First-principles data

Task: estimate the r2SCAN result for NiSnSe in Pca21.
Answer: principal EFG component Vzz at the Ni site -2.05 ×10²¹ V/m², asymmetry parameter of the electric field gradient at Ni 0.37, modulus of the nickel nuclear quadrupole coupling e²Qq/h 8.04 MHz, highest Ni NQR frequency 4.11 MHz, principal EFG component Vzz at the Sn site 16.5 ×10²¹ V/m² and asymmetry parameter of the electric field gradient at Sn 0.33

Task: estimate the r2SCAN+U result for SrMnF6 in R-3.
Answer: net magnetization 0.30 T

Q: What does r2SCAN+rVV10 give for tetragonal HgSb2 in I41/amd?
A: The Bader volume averaged over Hg sites is 25.7 Å^3 and the Bader volume averaged over Sb sites is 27.2 Å^3.

Task: estimate the r2SCAN result for Ca2Rh3ZnGa4 in P-4m2.
Answer: elastic stiffness C11 116 GPa, elastic stiffness C12 76.6 GPa, elastic stiffness C13 102 GPa, elastic stiffness C33 133 GPa, elastic stiffness C44 32.1 GPa and elastic stiffness C66 24.8 GPa